Computed values

Crystal  Symmetry  System  Functional  Result
LiVN₂  I4̄2d  Vac_Li[0], 40-atom cell, from the pure elements  SevenNet-0 (machine-learned potential)  formation enthalpy 2.55 eV
YAuAl  Pnma  -  DFT-LDA  D(E) averaged from about 0.4 eV below to about 0.4 eV above EF 0.560 states/eV per atom